Computed values

H6SeSBr2 [R3m, rhombohedral] | vdW-DF3-opt1 (remark: doubtful: it relaxed to a cell whose proportions differ from the given one's by over 8%) | heat of formation -0.28 eV atom⁻¹
Au2Ag8In [C2/m, monoclinic] | PET-OMat-S (machine-learned potential) | heat of formation -0.06 eV atom⁻¹